- amorphous InGaZnO4 (cooled at 3 K/ps), O atom (neighbours Ga at 1.85 Å (which has 4 O), Ga at 1.90 Å (4 O), In at 2.08 Å (5 O); 2.53 Å from the defect) at an O vacancy holding one H (charge +1; as H on metal; the missing O was bonded to 1 In and 2 Ga; nearest metals Ga at 1.5 Å, Ga at 2.0 Å, In at 2.5 Å, In at 3.2 Å and Ga at 3.6 Å): HSE06 ΔSCF on r²SCAN geometries (remark: not checked against measurements; a learned potential made the glass; includes a lasting rearrangement of the glass; without the cell's charged background, about 0.2 eV higher per unit of positive charge) O 1s chemical shift in binding energy, referenced to the average of all O sites in the defect-free film 0.93 eV